Computed values

Task: estimate the r²SCAN result for a nanosheet of Ge1 In2 Te4 (biaxial in-plane strain ε = +0.75%).
Answer: density of states within about 0.2 eV of the Fermi level 0.192 states/eV per atom, energy relative to the unstrained cell 0.891 meV/atom and mean in-plane stress, positive in tension 0.820 N/m

Q: What does GGA-PBEsol give for Cu1 Ru2 [#225] (at the lattice parameters of Al2Cu)?
A: The density of states within about 0.2 eV of the Fermi level is 1.685 states/eV per atom and the mean Fermi velocity is 3.234 10⁵ m/s.

Q: What does GGA-PBE give for Cu1 Ga1 Se2 [#156]?
A: The density of states within about 0.2 eV of the Fermi level is 0.193 states/eV per atom and the mean Fermi velocity is 2.438 10⁵ m/s.

Task: estimate the optB86b-vdW result for Br1 N1 V1 [#65] (at 6 GPa).
Answer: density of states within about 0.2 eV of the Fermi level 0.447 states/eV per atom, spin polarisation near the Fermi level 52.54 % and largest spin moment on one atom 0.858 μB